First-principles data

With DFT-r2SCAN, we obtain for PrMo2SbO9 (C2/c, no. 15) a splitting of the top two valence bands of 0.00 eV. Calculations on RbVWO6 (P312, no. 149) with DFT-HSE06 yield a calculated Eg (direct) of 3.36 eV, a calculated Eg^SOC of 3.06 eV and a calculated smallest direct gap including spin–orbit coupling (SOC) of 3.30 eV. With r²SCAN+U, we obtain for K2NaMoO4 (I-4, no. 82) a magnetic moment per atom of 0.00 Bohr magnetons per atom. With DFT-r2SCAN, we obtain for Li7AsN4 (P42/nmc) a mean atomic volume of 9.0 Å3/atom. With r²SCAN+rVV10, we obtain for LaYPSe (R3m, no. 160) a modulus of elasticity in shear of 49.2 GPa, a Young's modulus (Y) of 123 GPa, a Poisson's ratio of 0.25, a crystallographic density Dx of 5.51 g/cm3, a bulk modulus (K) of 81.9 GPa and a universal anisotropy index (5G_V/GR + KV/KR − 6) of 1.1. With DFT-r2SCAN, we obtain for MoFeNi6 (P4/mmm, no. 123) a CIELAB lightness L* of 86, an a* coordinate in CIELAB color space of 1, a b* of 2 and a metric chroma C*ab of 2. With DFT-r2SCAN, we obtain for NdNi12B6 (Cmc21, no. 36) a mean atomic volume of 10.1 Å3/atom. With r²SCAN+rVV10, we obtain for YTc2O8 (P-3m1, no. 164) a site-resolved magnetic moment (Tc) of 0.21 μB. With r²SCAN+rVV10, we obtain for Y8As3PSe3 (R-3m, no. 166) (remark: metallic, and in good metals electrons carry most of the heat) a bulk-to-shear modulus ratio of 1.58, a longitudinal wave speed cL of 5.18 km s⁻¹, a vt of 3.04 km s⁻¹, a mean acoustic wave velocity of 3.36 km s⁻¹, a ΘD of 342 K and an amorphous limit of the lattice thermal conductivity of 0.73 W/m-K. With DFT-r2SCAN, we obtain for WNi2Si3 (Pmc21, no. 26) an average net Bader charge per W atom of 0.26 e, an average net Bader charge per Ni atom of -0.54 e and an average net Bader charge per Si atom of 0.27 e. With DFT-r2SCAN, we obtain for Rh2VSi (Cmcm) a ρλ along the worst axis of 37.4 ×10⁻¹⁶ Ω m². Calculations on RbInSiTe4 (P21/m, no. 11) with r²SCAN+rVV10 yield an average net Bader charge per Rb atom of 0.82 e, an average net Bader charge per In atom of 0.87 e, an average net Bader charge per Si atom of 0.92 e and an average net Bader charge per Te atom of -0.65 e.